Computed values

According to r2SCAN, Li₅N (space group P4₂/mnm, No. 136) (remark: the magnetic order is undecided) has a maximum on-site magnetic moment of 0.09 Bohr magnetons, a magnetisation μ_0M of 0.07 T and an absolute DOS spin polarization at E_F of 19 %.

According to r2SCAN+U, Ti₂Zn₂O₅ (space group Cm, No. 8) (remark: the magnetic order is undecided) has a maximum on-site magnetic moment of 0.59 Bohr magnetons, a magnetisation μ_0M of 0.00 T, an absolute DOS spin polarization at E_F of 2 % and a lowest energy among non-FM spin configurations, referenced to FM of -1 meV per magnetic atom.

According to HSE06, MnPb₂Si₂O₇Br (space group P4bm, No. 100) has a maximum on-site magnetic moment of 3.25 Bohr magnetons, a magnetisation μ_0M of 0.00 T and a lowest energy among non-FM spin configurations, referenced to FM of -45 meV per magnetic atom.

At the r2SCAN+rVV10 level, MnTiSc₃P₅ (space group R3m, No. 160) (remark: the magnetic order is undecided) shows a maximum on-site magnetic moment of 3.42 Bohr magnetons, a magnetisation μ_0M of 0.23 T, an absolute DOS spin polarization at E_F of 0.00 % and a lowest energy among non-FM spin configurations, referenced to FM of 0.0 meV per magnetic atom.

At the r2SCAN level, CrScFeYN₄ (space group C2/m, No. 12) shows a maximum on-site magnetic moment of 3.28 Bohr magnetons, a magnetisation μ_0M of 0.00 T and a lowest energy among non-FM spin configurations, referenced to FM of -128 meV per magnetic atom.

According to r2SCAN+rVV10, NiBiO₂F (space group Imma, No. 74) has a maximum on-site magnetic moment of 1.62 Bohr magnetons, a magnetisation μ_0M of 0.00 T and a lowest energy among non-FM spin configurations, referenced to FM of -90 meV per magnetic atom.

According to r2SCAN+U, SnFeLi₂O₄ (space group I-4m2, No. 119) has a maximum on-site magnetic moment of 3.44 Bohr magnetons, a magnetisation μ_0M of 0.00 T and a lowest energy among non-FM spin configurations, referenced to FM of -39.6 meV per magnetic atom.

According to r2SCAN+U+rVV10, CrVF8 (space group C2/m) has a maximum on-site magnetic moment of 1.59 Bohr magnetons, a magnetisation μ_0M of 0.10 T and a lowest energy among non-FM spin configurations, referenced to FM of -7 meV per magnetic atom.